Computed values

[DFT (r2SCAN)] RuN2 (Pnnm), dilute Hf solute: heat of solution of Hf = -2.87 eV, heat of solution of Hf at saturation = 1.50 eV, change of volume by one atom of Hf = 5.9 Å³
[DFT (r2SCAN)] Mo3B2 (P4/mbm, #127), dilute Hf dopant: heat of solution of Hf = -0.85 eV, heat of solution of Hf at saturation = 0.31 eV, change of volume by one atom of Hf = 3.9 Å³
[DFT (r2SCAN)] ditungsten nitride (P6_3/mmc, #194), dilute Hf dopant: heat of solution of Hf = -0.94 eV, heat of solution of Hf at saturation = 2.88 eV, change of volume by one atom of Hf = 4.1 Å³